First-principles data

1. NaPtSc6I12 (R-3): r²SCAN+rVV10 G-modulus 15 GPa, Young's modulus 37 GPa